DFT results

MnPd3Co3Pt in P4mm, tetragonal was studied in PBEsol, where its density equals 11.89 g/cm³, its mean distance to the nearest neighbour equals 2.549 Å, its lattice constant a equals 3.733 Å, its lattice constant c equals 7.475 Å and its mean distance from the Pd site to its 12 nearest neighbours equals 2.674 Å.